Simulation summary

## ZnHg6SeTe6 [R3m, No. 160]
PET-OMAD-S (machine-learned potential) results
average volume per atom: 32.9 Å^3/atom